DFT (r2SCAN) run on Ta2Ni3S8 (Pbam) finished: mass per unit volume = 5.37 g/cm^3, decomposition energy ΔEd (compound minus competing phases) = -33 meV atom⁻¹, cohesive energy = 4.99 eV/atom